Calculated properties

crystal & symmetry & system & method & remark & formation energy of the most stable exchange antisite pair [eV] \\
\hline
CuYBaS$_3$ & Cmcm & - & HSE06 hybrid DFT & - & 2.65 \\
ilmenite-type ZnTiO3 & R-3 & - & r2SCAN meta-GGA & - & 0.99 \\
Nd$_3$TlTe$_2$ & Pnma & - & r2SCAN meta-GGA & - & 0.26 \\
Al$_6$Co$_5$Mn & P4/mmm & elements: metals & r2SCAN meta-GGA & - & 0.53 \\
PbFe3(PO4)(SO4)(OH)6 & R3m & - & r2SCAN+U & - & 3.81 \\
BeCd$_3$Te$_4$ & P$\bar{4}$3m & - & HSE06 hybrid DFT & - & 0.02 \\
Zn$_3$Fe$_5$ & Cmmm & - & r2SCAN meta-GGA & - & 0.09 \\
C15 Ni$_2$Gd & - & - & r2SCAN meta-GGA & - & 2.52 \\
BiCoO$_5$As & P$\bar{1}$ & - & r2SCAN+U & - & 1.40 \\
NiAs-type MnSb & P63/mmc & - & r2SCAN meta-GGA & another defect is cheaper & 3.51 \\
zircon-type VGdO$_4$ & - & - & r2SCAN meta-GGA & - & 6.52 \\
Al$_2$Mn$_3$Ge & Cmmm & - & r2SCAN meta-GGA & - & 0.08 \\